Task: estimate the DFT (r2SCAN) result for a Zn atom (bonded to 4 O at 1.94 to 2.02 Å) in amorphous InGaZnO4 (defect-free, quenched sample 5) (remark: such values missed their lab check; a learned potential made the glass; the sign means little, as η is near 1).
Answer: quadrupole coupling C_Q of ⁶⁷Zn -18.2 MHz and field-gradient asymmetry η 0.98